[r2SCAN+rVV10] Zn19SnTe20 (I-4): mean atomic volume = 28.9 A^3/atom
[HSE06] orthorhombic Cs4NbAlAs4 (I222, #23): theoretical minimum direct band gap = 1.19 eV, theoretical band gap with SOC = 1.09 eV
[r2SCAN+rVV10] tetragonal Ta3S (P4/nmm, #129), nonmagnetic calculation: mean atomic volume = 17.2 A^3/atom
[r2SCAN] monoclinic Li2Al2W3TeO16 (P2, #3), neutral vacant O site, oxygen-rich environment: formation energy E_f = 1.40 eV